Crystal & Space group & System & Theory & Density of states N(E) averaged over approximately EF ± 0.4 eV [states/eV per atom] \\
\hline
PdCu6Zn & P-6m2 & Pt substituting for Pd, 1 in 6 & DFT (PBEsol) & 0.333 \\
TiV3 & Fm-3m & neutral Ti vacancy, 32-atom cell & DFT (PBEsol) & 1.618 \\